compound, symmetry, system, method, hybrid-DFT (HSE06) adsorption energy for *F [eV]
(100) B1 baria surface, -, -, the study of adsorption in HSE06 (starting from r2SCAN's structures), 0.62
(102) monoclinic ordered Hf₀.₅Zr₀.₅O₂ surface, P2₁, -, the study of adsorption in HSE06 (starting from r2SCAN's structures), 0.85
(001) monoclinic Ba₂Be₂O₆Zr surface, C2/m, -, the study of adsorption in HSE06 (starting from r2SCAN's structures), 1.25
Ba2HfO4, I4/mmm, (001) surface, the study of adsorption in HSE06 (starting from r2SCAN's structures), 0.85
(0001) trigonal Ca₆Lu₂O₉ surface, P3̄m1, -, the study of adsorption in HSE06 (starting from r2SCAN's structures), 2.24
(0001) trigonal Ca₆O₉Sc₂ surface, P3̄m1, -, the study of adsorption in HSE06 (starting from r2SCAN's structures), 2.27